crystal; system; theory; remark; equilibrium charge state at EF = EC in a-InGaZnO₄ [e]
N on O's site with added F near the interface of amorphous SiO₂ on amorphous InGaZnO₄ (model 2); 1.5 Å into the amorphous InGaZnO4 from interface 1; HISS; "one site in one model; shallow levels aren't counted; the defect moves or rebonds away from this site; includes a wider rearrangement of the stack; a more oxidized form may be more stable; its depth differs with its charge"; -1